Simulation summary

r2SCAN+D3 run on trigonal Br3Sb (P31c) finished: crystallographic density D_x = 4.16 g/cc, E_compound − E_competing phases = 20 meV atom⁻¹; vs observed: Br3Sb (phase not stated): density = 4.35 g/cm³ (298 K)
r²SCAN run on layered Li2MnO3 (C2/m) finished: crystallographic density D_x = 3.95 g/cc, E_compound − E_competing phases = -83 meV atom⁻¹, cohesive energy of the solid = 4.74 eV atom⁻¹; vs observed: density = 3.9 g/cm³ (monoclinic)
r2SCAN+rVV10 run on rhombohedral NaSbSe2 (R-3m) finished: crystallographic density D_x = 4.95 g/cc, E_compound − E_competing phases = 24 meV atom⁻¹, cohesive energy of the solid = 3.06 eV atom⁻¹; vs observed: NaSbSe2 (β, NaCl type, high-temperature modification, Fm-3m): density = 4.73 g/cm³ (X-ray density)
r²SCAN run on SrCuSF (Cmme) finished: crystallographic density D_x = 4.61 g/cc, E_compound − E_competing phases = 21 meV atom⁻¹, cohesive energy of the solid = 4.67 eV atom⁻¹
r²SCAN run on tetragonal BeCaF4 (I41/a) finished: crystallographic density D_x = 3.20 g/cc, cohesive energy of the solid = 5.46 eV atom⁻¹
r²SCAN run on MnP-type AsV, spin polarisation off finished: crystallographic density D_x = 6.90 g/cc, cohesive energy of the solid = 4.34 eV atom⁻¹, D(E_F) = 0.407 per eV per atom; vs observed: AsV (Pnma): density = 6.28 g/cm³
r2SCAN+rVV10 run on tetragonal ReTa2Te2 (I4/mmm) finished: crystallographic density D_x = 12.24 g/cc, E_compound − E_competing phases = 363 meV atom⁻¹, cohesive energy of the solid = 6.03 eV atom⁻¹, D(E_F) = 0.59 per eV per atom
GGA-PBEsol run on tetragonal AlHg2Li2 (I4mm) finished: crystallographic density D_x = 8.52 g/cc, D(E_F) = 0.30 per eV per atom
r²SCAN run on Y6TeO12 (R-3) finished: crystallographic density D_x = 5.49 g/cc, E_compound − E_competing phases = -42 meV atom⁻¹, cohesive energy of the solid = 6.62 eV atom⁻¹
r2SCAN+rVV10 run on La3WN5 (I4/mcm) finished: crystallographic density D_x = 7.91 g/cc, E_compound − E_competing phases = -22 meV atom⁻¹, cohesive energy of the solid = 6.51 eV atom⁻¹
r²SCAN run on hexagonal F6In2Ti (P63mc) finished: crystallographic density D_x = 4.18 g/cc, E_compound − E_competing phases = 25 meV atom⁻¹, cohesive energy of the solid = 4.51 eV atom⁻¹
r²SCAN run on orthorhombic Cl2HLi (Pmn21) finished: crystallographic density D_x = 1.93 g/cc, E_compound − E_competing phases = 16 meV atom⁻¹, cohesive energy of the solid = 2.94 eV atom⁻¹
r2SCAN+rVV10 run on In(TeO3)F (P21/c) finished: crystallographic density D_x = 5.99 g/cc, E_compound − E_competing phases = -13 meV atom⁻¹, cohesive energy of the solid = 4.20 eV atom⁻¹
r2SCAN+rVV10 run on tetragonal Bi4Cd3Rb2Sn (P-4m2) finished: crystallographic density D_x = 7.13 g/cc, E_compound − E_competing phases = 29 meV atom⁻¹, cohesive energy of the solid = 2.17 eV atom⁻¹, D(E_F) = 0.37 per eV per atom
r2SCAN+rVV10 run on tetragonal Cu2LiS4V (P-42m) finished: crystallographic density D_x = 3.14 g/cc, E_compound − E_competing phases = 10 meV atom⁻¹, cohesive energy of the solid = 4.27 eV atom⁻¹
r2SCAN+rVV10 run on rhombohedral Cl2Ge3Te2 (R-3m) finished: crystallographic density D_x = 4.97 g/cc, cohesive energy of the solid = 3.17 eV atom⁻¹
r²SCAN run on rhombohedral CaO2Tl2 (R-3m) finished: crystallographic density D_x = 8.14 g/cc, E_compound − E_competing phases = -20 meV atom⁻¹
r²SCAN run on orthorhombic BPdTi (Cmcm) finished: crystallographic density D_x = 7.68 g/cc, E_compound − E_competing phases = 75 meV atom⁻¹, cohesive energy of the solid = 5.80 eV atom⁻¹, D(E_F) = 0.46 per eV per atom
r²SCAN run on tetragonal CuLi2Si2 (I41/amd) finished: crystallographic density D_x = 3.23 g/cc, E_compound − E_competing phases = -2 meV atom⁻¹, cohesive energy of the solid = 3.50 eV atom⁻¹, D(E_F) = 0.21 per eV per atom
r²SCAN run on tetragonal F6LiMg2Rb (P4/mmm) finished: crystallographic density D_x = 3.31 g/cc, cohesive energy of the solid = 4.60 eV atom⁻¹
GGA-PBEsol run on LiMgPS4 (I-4) finished: crystallographic density D_x = 2.02 g/cc
r2SCAN+rVV10 run on rhombohedral As2BiNaSn (R3m) finished: crystallographic density D_x = 6.14 g/cc, E_compound − E_competing phases = -8 meV atom⁻¹, cohesive energy of the solid = 2.93 eV atom⁻¹, D(E_F) = 0.04 per eV per atom
rev-vdW-DF2 run on Lu2ZrO4I2 (I4/mmm) finished: crystallographic density D_x = 7.59 g/cc
r2SCAN+rVV10 run on K2AlF5 (P4/mmm) finished: crystallographic density D_x = 2.66 g/cc, E_compound − E_competing phases = 22 meV atom⁻¹, cohesive energy of the solid = 4.81 eV atom⁻¹; vs observed: K2AlF5 (K2AlF5-3, orthorhombic Pbcn): density = 2.97 g/cm³ (single crystal, 293 K, X-ray density, single-crystal X-ray diffraction)